First-principles data

the reaction Ni(iPr-dad)2(g) + 15/2 AlI3(g) → NiAl(s) + 13/2 AlI(g) + 6 C2H2(g) + 4 HCN(g) + 16 HI(g) (iPr-dad: 1,4-diisopropyl-1,4-diazabutadiene) was studied in ωB97M(2) with measured sublimation enthalpies and rev-vdW-DF2's formation energy of the solid (remark: the same calculation in ωB97M-V missed its lab check), where its ΔH_rxn(298 K) equals 43.73 eV.
Within CCSD(T) with measured sublimation enthalpies, the reaction Ru(Me-amd)2(CO)2(g) + 5 O2(g) → Ru(s) + 6 CO2(g) + 4 HCN(g) + 7 H2(g) (Me-amd: N,N'-dimethylacetamidinate) is found to have a ΔH_rxn(298 K) of -16.07 eV.
the reaction Sc(Me-amd)3(g) + SiH3N(CH3)2(g) → ScSi(s) + CH3NCH2(g) + 3 C2H4(g) + 6 HCN(g) + 13/2 H2(g) (Me-amd: N,N'-dimethylacetamidinate) was studied in ωB97M-V with measured sublimation enthalpies and rev-vdW-DF2's formation energy of the solid (remark: this method missed its lab check), where its ΔH_rxn(298 K) equals 13.67 eV.
Within CCSD(T) with measured sublimation enthalpies and rev-vdW-DF2's formation energy of the solid, the formation of Ti5Si3(s) + 21 SiHCl3(g) + 11 H2(g) + 5 CH4(g) from 5 Ti(CH3)Cl3(g) + 24 SiH2Cl2(g) is found to have a ΔH_rxn(298 K) of -6.71 eV.
the reaction Rh(acac)(CO)2(g) + 3 HCOOH(g) → Rh(s) + 10 CO(g) + 13/2 H2(g) (acac: acetylacetonate) was studied in ωB97M(2) with measured sublimation enthalpies (remark: the same calculation in ωB97M-V missed its lab check), where its ΔH_rxn(298 K) equals 7.34 eV.
Within CCSD(T) with measured sublimation enthalpies, the reaction W(C6H6)2(g) + 12 O3(g) → W(s) + C6H6(g) + 6 CO2(g) + 3 H2(g) + 12 O2(g) is found to have a ΔH_rxn(298 K) of -46.12 eV.
the reaction Ti(N(CH3)2)4(g) + 1/3 Si3H8(g) → TiSi(s) + 4 CH3NCH2(g) + 10/3 H2(g) was studied in ωB97M(2) with measured sublimation enthalpies and rev-vdW-DF2's formation energy of the solid (remark: the same calculation in ωB97M-V missed its lab check), where its ΔH_rxn(298 K) equals 3.93 eV.
Within ωB97M(2) with measured sublimation enthalpies, the reaction NiCp2(g) + CH3CH(CH3)OH(g) → Ni(s) + 2 CpH(g) + CH3C(CH3)O(g) (remark: the same calculation in ωB97M-V missed its lab check) is found to have a ΔH_rxn(298 K) of 0.79 eV.
Within ωB97M-V with measured sublimation enthalpies and rev-vdW-DF2's formation energy of the solid, the reaction Ni(iPr-amd)2(g) + 4 AlH3(N(CH3)3)(g) → NiAl3(s) + AlH2(iPr-amd)(g) + 4 N(CH3)3(g) + 2 CH3CHCH2(g) + CH3CN(g) + 9/2 H2(g) + NH3(g) (iPr-amd: N,N'-diisopropylacetamidinate) (remark: this method missed its lab check) is found to have a ΔH_rxn(298 K) of -1.27 eV.
the reaction Cu(hfac)2(g) + 5/2 [AlH(CH3)2]3(g) → CuAl(s) + Al(hfac)(CH3)2(g) + 11/2 AlH2(CH3)(g) + 7/2 CH3CCH(g) + 2 CO(g) + 6 HF(g) (hfac: hexafluoroacetylacetonate) was studied in ωB97M-V with measured sublimation enthalpies and rev-vdW-DF2's formation energy of the solid (remark: this method missed its lab check), where its ΔH_rxn(298 K) equals 11.01 eV.
the reaction Ir(hfac)(CO)2(g) + CH3CH2I(g) + 3/2 H2(g) → Ir(s) + 2 CF3CHO(g) + C2H2(g) + 2 CO(g) + CH4(g) + HI(g) (hfac: hexafluoroacetylacetonate) was studied in ωB97M-V with measured sublimation enthalpies (remark: this method missed its lab check), where its ΔH_rxn(298 K) equals 3.06 eV.
the reaction 5 MoH2Cp2(g) + 3 SiCl4(g) + 11 H2(g) → Mo5Si3(s) + 5 CpH(g) + 15/2 C2H4(g) + 5 C2H2(g) + 12 HCl(g) was studied in ωB97M-V with measured sublimation enthalpies and rev-vdW-DF2's formation energy of the solid (remark: this method missed its lab check), where its ΔH_rxn(298 K) equals 13.51 eV.
the reaction 3 Rh(Me-amd)(CO)2(g) + 2 Si2H6(g) → Rh3Si4(s) + 3 CH3NCCH2(g) + 3 HCN(g) + 6 CO(g) + 21/2 H2(g) (Me-amd: N,N'-dimethylacetamidinate) was studied in CCSD(T) with measured sublimation enthalpies and rev-vdW-DF2's formation energy of the solid, where its ΔH_rxn(298 K) equals 3.70 eV.
the reaction 9 Cu(hfac)(vtms)(g) + 67 [Al(CH3)2Cl]2(g) + 117/2 H2(g) → Cu9Al4(s) + 63 AlH(CH3)2(g) + 67 Al(CH3)Cl2(g) + 9 vtms(g) + 18 C2H2(g) + 18 CO(g) + 66 CH3(g) + 54 HF(g) (hfac: hexafluoroacetylacetonate, vtms: vinyltrimethylsilane, SiC5H12) was studied in ωB97M(2) with measured sublimation enthalpies and rev-vdW-DF2's formation energy of the solid (remark: the same calculation in ωB97M-V missed its lab check), where its ΔH_rxn(298 K) equals 265.85 eV.
Within ωB97M-V with measured sublimation enthalpies and rev-vdW-DF2's formation energy of the solid, the conversion of 10 gaseous Ti(CH3)Cl3, 2 gaseous SiHCl3 and 4 gaseous H2 into solid TiSi2, 9 gaseous TiCl4 and 10 gaseous CH4 (remark: this method missed its lab check) is found to have a ΔH_rxn(298 K) of -9.07 eV.
Within ωB97M-V with measured sublimation enthalpies, the reaction Pt(acac)2(g) + 2 BH3(g) → Pt(s) + 2 BH2OC(CH3)(CHC(CH3)(O))(g) + H2(g) (acac: acetylacetonate) (remark: this method missed its lab check) is found to have a ΔH_rxn(298 K) of -5.49 eV.
the deposition of solid Co from one Co(CH2CHCH2)(CO)3(g) and 3 O2(g), releasing 3 CO2(g), 3 CO(g) and 5/2 H2(g) was studied in ωB97M-V with measured sublimation enthalpies (remark: this method missed its lab check), where its ΔH_rxn(298 K) equals -12.49 eV.
the reaction Mo(C6H6)2(g) → Mo(s) + C6H6(g) + 3 C2H2(g) was studied in CCSD(T) with measured sublimation enthalpies, where its ΔH_rxn(298 K) equals 4.62 eV.
Within ωB97M(2) with measured sublimation enthalpies, the reaction Cu(acac)2(g) + Zn(C2H5)2(g) → Cu(s) + Zn(g) + Hacac(g) + CH3C(CH2)OH(g) + CH2CO(g) + 2 C2H4(g) (Hacac: acetylacetone (enol), acac: acetylacetonate) (remark: the same calculation in ωB97M-V missed its lab check) is found to have a ΔH_rxn(298 K) of 2.92 eV.
the reaction Sc(Me-amd)Cp2(g) + 4 [Al(CH3)2Cl]2(g) → Al3Sc(s) + AlCp(g) + 4 Al(CH3)Cl2(g) + 19/2 C2H4(g) + 2 HCN(g) + 5 H2(g) (Me-amd: N,N'-dimethylacetamidinate) was studied in CCSD(T) with measured sublimation enthalpies and rev-vdW-DF2's formation energy of the solid, where its ΔH_rxn(298 K) equals 17.99 eV.
WSi2(s) formation via W(C6H6)2(g) + 2 SiH3N(CH3)2(g) → WSi2(s) + 2 CH3NCH2(g) + 6 C2H2(g) + 4 H2(g) was studied in CCSD(T) with measured sublimation enthalpies and rev-vdW-DF2's formation energy of the solid, where its ΔH_rxn(298 K) equals 11.48 eV.
the reaction Ni(Me-amd)2(g) + 2 SiH2I2(g) → NiSi(s) + 2 CH3NC(CH3)NCH2(g) + SiI4(g) + 3 H2(g) (Me-amd: N,N'-dimethylacetamidinate) was studied in CCSD(T) with measured sublimation enthalpies and rev-vdW-DF2's formation energy of the solid, where its ΔH_rxn(298 K) equals 0.58 eV.
Within ωB97M(2) with measured sublimation enthalpies and rev-vdW-DF2's formation energy of the solid, the reaction 2 Ni(Me-amd)2(g) + 11/2 [AlH(CH3)2]2(g) → Ni2Al3(s) + 2 Al(Me-amd)(CH3)2(g) + 6 Al(CH3)3(g) + 2 CH3NC(CH3)NCH2(g) + 13/2 H2(g) (Me-amd: N,N'-dimethylacetamidinate) (remark: the same calculation in ωB97M-V missed its lab check) is found to have a ΔH_rxn(298 K) of -0.68 eV.
the reaction NiCp(NO)(g) + 6 SiH2Cl2(g) → NiSi2(s) + CpH(g) + 4 SiHCl3(g) + 7/2 H2(g) + NO(g) was studied in CCSD(T) with measured sublimation enthalpies and rev-vdW-DF2's formation energy of the solid, where its ΔH_rxn(298 K) equals -0.94 eV.